Task: estimate the r2SCAN with semicore states result for an O atom (bonded to 1 In and 2 Zn at 1.96 to 2.06 Å) in reduced-density amorphous InGaZnO₄ (ρ = 5.53 g cm⁻³) (pristine structure from quench run 6) (remark: such values missed their lab check; a learned potential made the glass).
Answer: C_Q(¹⁷O) 4.25 MHz